First-principles data

formula & case & theory & remark & isotropic component of the germanium-73 hyperfine tensor [MHz] & ⁷³Ge anisotropic hf coupling A$_{aniso}$ (A∥ = A$_{iso}$ + 2A_aniso) [MHz] \\
\hline
diamond-cubic germanium & $\mathrm{P_{Ge}}$-$\mathrm{Bi_{Ge}}$, at the measured lattice, charge +1, spin 1/2, about Cs symmetry, nucleus: Ge with 4 Ge at 2.43 to 2.44 Å, 3.76 Å from the atom with the most spin, mean of 2 alike & r2SCAN on HSE06 geometries & this charge is never the stable one; rough, as it's sensitive to the k-mesh; the isotropic part lacks core polarization & -11.0 & -0.30 \\